DFT results

amorphous HfO2 with 6.7 OH/nm², reaction O-H* + HfCp(NMe2)3 → O-Hf(C5H5)(NMe2)2* + HNMe2 (HfCp(NMe2)3 = (cyclopentadienyl)tris(dimethylamido)hafnium) at a full inhibitor layer of 3-hexyne (bound by hexyne + H* → C6H11*; 2.5 per nm²), less one molecule per cell,, supercell area of 1.19 nm²
functional: r2SCAN+rVV10
remark: not checked against measurements; one patch of a glass that a learned potential made
transition-state energy (relative to the separated reactants): -0.35 eV
activation barrier (from the adsorbed state): 0.73 eV
shift of the transition-state energy by the inhibitor (inhibited less uninhibited surface, each at its best site): 1.38 eV

amorphous InGaZnO4, O atom (bonded to 3 In and 1 Ga; 3.36 Å from the defect) at an O vacancy (charge +2; the missing O was bonded to 1 In, 1 Ga and 1 Zn; nearest metals In at 2.1 Å, Ga at 2.3 Å, Zn at 2.4 Å, In at 3.0 Å and In at 3.4 Å)
functional: DFT (r2SCAN)
remark: not checked against measurements; a learned potential made the glass; without the cell's charged background, about 0.2 eV higher per unit of positive charge; with the core hole its sign may differ
initial-state O 1s binding-energy shift (relative to its element's mean in the defect-free film): 0.27 eV
initial-state O 1s binding-energy shift (relative to the same atom without the defect): 0.26 eV

bare monoclinic ZrO2(-111), ordered monolayer of the thiol C2H6S (R-SH → RS* + H*, R = ethyl, H* on a surface anion)
functional: rev-vdW-DF2
remark: not checked against measurements; a small difference, which magnifies errors; at one density or more, protons moved, so the layer isn't quite the equation's product
reaction energy per added molecule (on going from 2.25 to 4.51 per nm², negative if favourable): -0.9 eV

wurtzite AlN alloyed with Sc at 50% of the cation sites, (0001) film, +1% biaxial strain, one Al24Sc24N48 SQS, single-domain
functional: r2SCAN+rVV10
remark: not checked against measurements
elastic constant C11: 283 GPa
elastic constant C12: 168 GPa
elastic constant C13: 138 GPa
elastic constant C33: 117 GPa
elastic constant C44: 128 GPa

cubic rocksalt (B1) AlN with 66.7% scandium substitution on the cation sublattice, no applied stress, one SQS realization with cell contents Sc32Al16N48
functional: DFT-LDA
remark: the same calculation in HSE06 missed its lab check
computed band gap (counting any defect levels): 0.27 eV

ordered Ge0.25Si0.75 [#115], interstitial nickel, ordered alloy
functional: DFT (r2SCAN)
remark: may be far off, from a poor partition
Bader charge of the Ni atom (defect charge 0): -0.25 e

Tl-doped SiGe (F-43m, 6.25% of Ge sites substituted, 1.5×10²¹ cm⁻³), ordered alloy, periodic dopants in charge state q = 0, undoped lattice parameters from r2SCAN, w/o SOC
functional: TASK on r2SCAN geometries
remark: not checked against measurements
number of free holes per dopant: 1

bare (111)-oriented platinum surface, Ru atom (in C8H10O2Ru; bonded to 6 C, and to Pt of the surface) of the adsorbed product of the step Ru(dmbd)(CO)3 → Ru(dmbd)(CO)2* + CO* (dmbd = 2,3-dimethylbutadiene), surface concentration Γ = 0.94 nm⁻²
functional: r2SCAN ΔSCF on r2SCAN+rVV10 geometries
remark: not checked against measurements; the program warned about the relaxation's electronic state; the product may have lower forms; less sure for a transition metal in a compound
core-level Ru 3d5/2 binding-energy shift (relative to Ru bonded to 7 C in gaseous Ru(dmbd)(CO)3, after adding the adsorbate-free surface's work function): -1.38 eV
initial-state part of the Ru 3d5/2 shift (relative to Ru bonded to 7 C in gaseous Ru(dmbd)(CO)3, after adding the adsorbate-free surface's work function): 1.13 eV
final-state (screening) part of the Ru 3d5/2 shift (relative to Ru bonded to 7 C in gaseous Ru(dmbd)(CO)3, after adding the adsorbate-free surface's work function): -2.51 eV

Co substituting for Si at the coincidence interface of B20 CoSi(001) with bcc Ta(110), one antisite defect in every 1.15 nm², 6:15 surface cells coincident, 1° twist, Ta lattice strained by 2.7% and -3.2%
functional: DFT (PBEsol)
remark: not checked against measurements; an idealized interface, with no sites tried inside the Ta; a lower structure may exist; the interface was relaxed in a higher electronic state
segregation energy from a substitutional site in bulk CoSi (negative if bound) (most stable site): -1.18 eV

Y- and F-doped o-ZrO2 (Pca2₁), Y on 12.5% of cation sites and F on 6.25% of anion sites, zero stress, single Zr28Y4O60F4 SQS, homogeneous polarization switching via the tetragonal phase
functional: DFT (r2SCAN)
remark: the same calculation in r2SCAN+rVV10 missed its lab check; the tetragonal structure is distorted; real films switch at far lower fields
intrinsic coercive field from the path's steepest slope (forward): 13.4 MV/cm
intrinsic coercive field from the path's steepest slope (backward): 8.5 MV/cm

wurtzite zinc oxide, missing zinc atom, most stable configuration of each charge state
functional: DD-r2SCAN
remark: not checked against measurements
relaxation volume (charge -2, Fermi level at the valence band top): 1.3 Å³
relaxation volume (charge -2, Fermi level at the conduction band bottom): -3.6 Å³
slope of the formation energy with tensile biaxial strain in the (001) plane (charge -2, Fermi level at the valence band top): -23 meV/%
slope of the formation energy with tensile strain under uniaxial stress along [100] (charge -2, Fermi level at the valence band top): -6 meV/%

gaseous pentamethylcyclopentadiene (C5Me5H), C atom (bonded to 3 H and C; C-C 1.53 Å), isolated gas-phase molecule
functional: RPBE ΔSCF on r2SCAN+rVV10 geometries
core-level C 1s binding energy (from the vacuum level, calibrated to one measured line): 290.22 eV
core-level C 1s binding-energy shift (relative to C bonded to 4 H in gaseous CH4): -0.62 eV